First-principles data

Task: estimate the PBE0-D3(BJ) result for the gas-phase reaction Ti(NMe2)3(hfac) → Ti(NMe2)3 + hfac (hfac: hexafluoroacetylacetonato).
Answer: shortest Ti-O distance to the leaving ligand in the reactant 2.091 angstrom, largest Ti-O separation between the centre and the leaving ligand in the reactant 2.166 angstrom, overall Wiberg-Mayer bond order between the leaving ligand and the rest of the complex 0.63, net charge on the dissociating ligand in the undissociated reactant from Bader analysis -0.81 e and non-ZPE-corrected dissociation energy to fragments in their unrelaxed geometries 559 kJ/mol

Q: What does PBE0-D3(BJ) give for the gas-phase reaction Ti(NMe2)3(acac) → Ti(NMe2)3 + acac (acac: acetylacetonato)?
A: The shortest Ti-O distance to the leaving ligand in the reactant is 2.045 angstrom, the largest Ti-O separation between the centre and the leaving ligand in the reactant is 2.104 angstrom, the overall Wiberg-Mayer bond order between the leaving ligand and the rest of the complex is 0.76, the net charge on the dissociating ligand in the undissociated reactant from Bader analysis is -0.74 e and the non-ZPE-corrected dissociation energy to fragments in their unrelaxed geometries is 547 kJ/mol.